First-principles data

With PBEsol, we obtain for ScPtZn (Cmcm) a phonon-limited resistivity at 300 K of 14.0 μΩ cm.
With PBEsol, we obtain for CuSiP2 (P-4m2) a phonon-limited resistivity at 300 K of 28.7 μΩ cm.
With PBEsol, we obtain for PdIn2 (I4/mcm) a phonon-limited resistivity at 300 K of 12.3 μΩ cm.
Calculations on Zr2AuCd (P4mm) with PBEsol yield a phonon-limited resistivity at 300 K of 27.1 μΩ cm.
With PBEsol, we obtain for body-centered cubic elemental tantalum ((111) plane strained biaxially by -1.5%) a phonon-limited resistivity at 300 K of 12.5 μΩ cm. Experiment gives unstrained Ta (Im-3m) a resistivity of 12.45 μΩ cm (293 K).
Calculations on ScTiB4 (Immm) with r²SCAN yield a phonon-limited resistivity at 300 K of 7.5 μΩ cm.
With PBEsol, we obtain for Mo3W5 (Cmmm) a phonon-limited resistivity at 300 K of 5.6 μΩ cm.
With r²SCAN, we obtain for Ti2GeSi3 (Pmm2) a phonon-limited resistivity at 300 K of 20.4 μΩ cm.
With PBEsol, we obtain for V2PdAuS4 (P-3m1) (remark: doubtful) a phonon-limited resistivity at 300 K of 75.2 μΩ cm.
Calculations on Ta5NbC3 (P3m1) with PBEsol yield a phonon-limited resistivity at 300 K of 16.9 μΩ cm.
With r²SCAN, we obtain for TiNb3C2P2 (P3m1) a phonon-limited resistivity at 300 K of 17.5 μΩ cm.
Calculations on ZnAgCu (I4mm) with PBEsol yield a phonon-limited resistivity at 300 K of 4.7 μΩ cm.
Calculations on VWGe2Si2 (C2/m) (using the TaWGe2Si2 cell parameters) with PBEsol yield a phonon-limited resistivity at 300 K of 20.3 μΩ cm.
With PBEsol, we obtain for La3YO (Pm-3m) (using the La3InO cell parameters) a phonon-limited resistivity at 300 K of 29.2 μΩ cm.
With r²SCAN, we obtain for HfNb2TiN2 (Pm) a phonon-limited resistivity at 300 K of 43.0 μΩ cm.
With PBEsol, we obtain for Li2BaMg2Si2 (R-3m) (remark: doubtful) a phonon-limited resistivity at 300 K of 69.9 μΩ cm.